First-principles data

S substituting for P in SrZnPF in P4/nmm (1 in 8) was studied in GGA-PBEsol, where its calculated largest eigenvalue gap in the neighborhood of the Fermi level equals 0.817 eV and its calculated energy separation between the highest filled and lowest empty states equals 0.000 eV.